First-principles data

h-MgO (P63/mmc) by DFT (r2SCAN) -> d_NN(Mg–O) 2.01 Å